Simulation summary

r2SCAN+rVV10 run on ordered PtSSe0.5Te0.5 [P2/m, #10], neutral S-on-Se antisite defect (S_Se), 24-atom supercell, elemental reference states finished: energy of formation = -0.02 eV
PBEsol run on Mg2RhSr [R3m, #160], neutral Mg-on-Rh antisite defect (Mg_Rh), 32-atom supercell, elemental reference states finished: energy of formation = 1.42 eV